formula; space group; theory; Vzz(Cu) [×10²¹ V/m²]; electric field gradient asymmetry η at the copper nucleus; magnitude of the Cu quadrupole coupling constant [MHz]; maximum copper nuclear quadrupole resonance (NQR) frequency [MHz]; Vzz(Ti) [×10²¹ V/m²]; electric field gradient asymmetry η at the titanium nucleus
CuTi(PO₄)₂; P2₁/m, No. 11; r2SCAN+U; 18.1; 0.43; 96.1; 49.5; 6.31; 0.41